Simulation summary

| compound | system | method | remark | passivation reaction energy (negative if exothermic) exchanging atoms with O2 molecules and N2 molecules (Fermi level at mid-gap of GaN) [eV] |
|---|---|---|---|---|
| N dangling bond (backed by three Ga) with O in place of the N near the interface of Al2SiO5 on GaN(0001) | distance from interface 2 1.2 Å, within GaN, (0001̄) N-face in contact with Al₂SiO₅ | HISS | one site in one model; not checked against measurements | -4.41 |